First-principles data

Compound & Symmetry & System & Method & Remark & Total magnetic moment per atom [μB per atom] & experiment \\
\hline
Co-Pd compound CoPd$_3$ & R$\bar{3}$m & - & OFR2 & - & 0.72 & CoPd3 (phase not stated): saturation moment per atom = 0.84 μB \\
PrBiSe3 & Cmcm & on the lattice of PrLuSe3 & GGA-PBEsol & - & 0.40 & - \\
barium iron oxide BaFe$_4$O$_7$ & P6$_3$/m & +2.25% uniaxial strain along [1-100] & GGA-PBEsol & not the ground state & 1.00 & - \\
FeO & P63/mmc & - & r²SCAN & - & 2.01 & - \\